First-principles data

At the GGA-PBEsol level, Sn solute at the Σ9(221)[1-10] STGB in fcc Au (one solute atom per 0.77 nm²) (remark: the same calculation in r2SCAN missed its lab check) shows a solute segregation energy to the lowest-energy site from a substitutional site in bulk Au (negative if bound) of -0.37 eV.